DFT results

HSE06 (relaxed in HSE06) gives interstitial oxygen in amorphous indium gallium oxide (In:Ga = 3:1) (site whose relaxed q = 0 state is a peroxy group, bonds in Å: first O to Ga 1.95 and In 2.22, second O to Ga 1.93 and In 2.33) (remark: a learned potential made the glass; not checked against measurements, and a related check on crystals missed; one site in one model) a (0/-) acceptor level below the conduction band of 0.08 eV, a (-/2-) double acceptor level below the conduction band of 0.92 eV, a (0/2-) transition level above the valence band of 1.81 eV, an acceptor ionization energy (0/-) of 2.22 eV and a (-/2-) double acceptor level above the valence band of 1.39 eV.
rev-vdW-DF2//r2SCAN+rVV10 gives the etch step *Al + *OH + HBr(g) → *Al-Br + H2O(g) (HBr turning OH into H2O) on AlN(10-10), with one OH on each top Al and one H on each top N (0.93 nm² cell) (remark: not checked against measurements; a barrierless path may exist; a higher saddle may lie on the way; the saddle covers only a later part of the step; the saddle covers only part of the step; the surface is metastable, as it has a lower form) a backward barrier from the surface-bound products of 0.58 eV.
r²SCAN gives Al0.67Sc0.33N (wurtzite), Ti content 6.25% of cation sites, compensating cation vacancies 2.08% of cation sites (no applied stress, one SQS realization with cell contents Al28Sc16Ti3N48, uniformly poled (one domain)) (remark: not checked against measurements) an elastic stiffness C11 of 297 GPa, an elastic stiffness C12 of 155 GPa, an elastic stiffness C13 of 130 GPa, an elastic stiffness C33 of 170 GPa and an elastic stiffness C44 of 112 GPa.
PBE0-D3(BJ)/SMD//B3LYP-D4 gives the aqueous cleavage of the Si-O bond of Si(OH)3-OCH3 (a cluster model of deposited SiO2) by HF with H3O⁺ (3 further explicit waters, etchant at 1 mol/L, its parts already together, associative path) (remark: this method missed its lab check) a Gibbs energy change ΔG for forming the prereaction complex from the separated reactants at 25 °C of 17.8 kJ mol⁻¹, a G(TS1) − ΣG(isolated reactants) at 25 °C (Si–F bond formation and 3 H transfers) of 59.2 kJ mol⁻¹, a G(adduct intermediate) − G(separated reactants) at 25 °C of 15.6 kJ mol⁻¹, a free energy of the second transition state (Si–O bond breaking) relative to the isolated reactants at 25 °C of 21.6 kJ mol⁻¹ and a ΔG of the product complex vs. separated reactants (25 °C) of -15.5 kJ mol⁻¹.
HSE06 + one-dimensional multiphonon theory gives a Si-for-Ga substitution paired with a N vacancy in wurtzite GaN (N↑ − N↓ equivalent to 0 μB at q = +2 and 1 μB at q = +1) (remark: the pair isn't bound at some charges; such values missed their lab check badly, and real capture can be far faster) an electron capture cross section by direct multiphonon emission at room temperature for the defect in charge state +2 of 2.8e-14 cm², an electron capture cross section by direct multiphonon emission at 150 K for the defect in charge state +2 of 4.6e-14 cm², an electron capture cross section by direct multiphonon emission at 450 K for the defect in charge state +2 of 2.1e-14 cm², a direct multiphonon electron capture coefficient at room temperature for the defect in charge state +2 of 7.4e-07 cm³/s and a thermal activation energy of σ_n near 300 K, electron capture at q = +2 of -0.02 eV.
LAK on r2SCAN geometries predicts that an O atom (bonded to 1 In and 2 Ga at 1.82 to 2.15 Å) in amorphous indium gallium zinc oxide with an atomic ratio of In:Ga:Zn = 1:3:2 (undefected host, quenched structure no. 7) (remark: such values missed their lab check; a learned potential made the glass) has a nuclear quadrupole coupling constant C_Q of ¹⁷O of 5.19 MHz.
optB88-vdW//r2SCAN+rVV10 gives the reaction O-H* + Ru(EtCp)2 → O-Ru(EtCp)* + EtCpH (Ru(EtCp)2 = bis(ethylcyclopentadienyl)ruthenium) at a full inhibitor layer of benzotriazole (bound by benzotriazole + OH* → C6H4N3* + H2O; 2.1 per nm²), less one molecule per cell, on OH-terminated amorphous SiO2 (4.1 OH nm⁻²) (1.45 nm² of surface per supercell) (remark: not checked against measurements; one patch of a glass that a learned potential made; the reference layer relaxed to a lower form; the slab has a lower form) an energy of the transition state with respect to the separated reactants of 0.52 eV, a ΔE‡ (from the adsorbed state) of 1.68 eV, a final-state energy with products adsorbed, relative to reactants at infinite separation of -0.17 eV and a ΔE_rxn (separated reactants → separated products) of 1.22 eV.
LC-ωPBE predicts that a vacant O site near the interface of orthorhombic-phase Hf0.5Zr0.5O2(100) on amorphous SiO2 (1.8 Å into the amorphous SiO2 from interface 1, total charge 0, reaction: Si-Si + a free H atom → Si• + H-Si, or a bridge of H) (remark: one path at one site in one model; an end point may not be fully relaxed; may include a change elsewhere in the stack; not checked against measurements) has an E_TS − E_IS of 0.06 eV.
ωB97M-V/SMD//B3LYP-D4 with no outer waters predicts that aqueous-phase [MoO2(C2H4NO2)(OH)(H2O)] (distorted octahedral, singlet, ligand bound by 1 amine N and 1 carboxyl O; ligand, in any protonation state: glycinate) has an IAO partial charge of Mo of 1.86 e, an intrinsic atomic orbital charge on the glycinate ligand of -0.40 e, a mean intrinsic atomic orbital (IAO) charge per oxo group of -0.60 e, a hydroxo ligand charge q(OH) from IAO population analysis of -0.38 e, a total IAO partial charge of the H₂O ligand of 0.11 e and a q_IAO(most positive H) of 0.430 e.
rev-vdW-DF2 predicts that an ordered monolayer of the silanetriol C10H7F17O3Si (O-H* + R-Si(OH)3 → O-Si(OH)2R* + H2O, R = 1H,1H,2H,2H-perfluorodecyl) on hydroxyl-terminated α-Al2O3(0001) (bridging OH, 15.3 nm⁻²) (packing density 3.41 molecules/nm², 2 per supercell) (remark: this kind of calculation missed its lab check; such changes were mostly too negative; the silanes aren't cross-linked) has a ΔWF upon coating (vacuum-level offset, band bending not included) of 1.70 eV.
HSE06 gives extra H atom at an interstitial site near the amorphous Al2O3/amorphous InGa3Zn2O8 interface (depth of 1.9 Å in amorphous Al2O3 from interface 1, 1 O neighbor(s) in charge state +1, 1 Ga neighbor(s) in charge state -1) (remark: one site in one model; one charge is only metastable; the H stays a proton, with its electrons on the stack's own atoms; its depth differs with its charge; this method missed its lab check; includes rebonding) a vertical transition level relative to the a-InGa3Zn2O8 valence band maximum, q = -1 → 0 of 0.32 eV, a reorganization energy in the final charge state, q = -1 → 0 of 2.83 eV and a ΔQ (0/-1) of 5.9 amu^½ Å.
ωB97M-V//r2SCAN+rVV10 gives the reaction GaCl3* + pyridine(g) → GaCl3(py)* (py = pyridine) at a top Ga atom (originally bonded to 3 O) on clean β-Ga2O3(010) surface (periodic surface cell, 1.37 nm² in area) (remark: not checked against measurements; a state may be metastable; the surface is metastable, as it has a lower form) a ΔE of ligand uptake of -0.95 eV.
r2SCAN+rVV10 predicts that a Pca2_1 ZrO2 (101) slab in vacuum (16 cation layers) (without surface passivation, polar axis along [001], surfaces designated by the film's polarization as cut) (remark: not checked against measurements; the film left that phase as it relaxed, and what it became depends on the search) has an average cation Bader charge in cation layer 1 (counted from the positive polar surface) of 2.60 e, an average cation Bader charge in cation layer 2 (counted from the positive polar surface) of 2.65 e, an average cation Bader charge in cation layer 3 (counted from the positive polar surface) of 2.68 e, an average cation Bader charge in cation layer 4 (counted from the positive polar surface) of 2.68 e, an average cation Bader charge in cation layer 5 (counted from the positive polar surface) of 2.69 e and an average cation Bader charge in cation layer 6 (counted from the positive polar surface) of 2.69 e.
r2SCAN+rVV10 predicts that a freestanding Hf0.5Zr0.5O2 membrane with (011) faces and 8 cation layers, derived from the monoclinic P21/c polymorph (alternating Hf and Zr planes, 3 O replaced by NH per 38 Å² cell on each surface) (remark: not checked against measurements) has a mean bond length of N bound to 4 cations (inside the film) of 2.12 Å and a mean Bader charge of N bound to 4 cations (inside the film) of -1.64 e.
a collision-limit estimate on PBE0-D3(BJ) predicts that the gas-phase reaction Mo(tBu)F5 → MoF5 + tBu (remark: not checked against measurements; at the collision or kT/h limit) has a log10(k∞,max/s⁻¹) at 400 °C of 13.1.
rev-vdW-DF2 predicts that the reaction Ir(chd)* + O* → Ir* + cyclo[CH(O)CHCH2CH2CHCH]* on Ir(211) (chd: 1,3-cyclohexadiene) (remark: this method puts whole depositions too far uphill) has a reaction energy for separately adsorbed reactants and products of 1.43 eV.